Computed values

PBEsol+DMFT gives monoclinic Cu2Mn2TeO6 in #12 (remark: not the ground state) a calculated band gap of 1.36 eV. HSEsol predicts that hexagonal RbKNaBi in #186 has a calculated band gap of 0.33 eV. r2SCAN gives orthorhombic IrCr2PO8 in #65 (remark: doubtful) a calculated band gap of 0.00 eV. HSE06 gives tetragonal Ca2CrO4 in #139 (spin-restricted) a calculated band gap of 0.00 eV. r2SCAN gives Mg2Hg4SSe5 in P3m1 (-2% biaxial strain in the (0001) plane) a calculated band gap of 0.00 eV. AM05 predicts that trigonal SrMgZnF6 in #149 ((0001)-plane biaxial strain: +0.5%) has a calculated band gap of 5.41 eV. HSE06 predicts that Cr2ZrTi2CP4 in Imm2 has a calculated band gap of 0.00 eV. PBEsol gives tetragonal In4PAs2Sb in #82 a calculated band gap of 0.00 eV.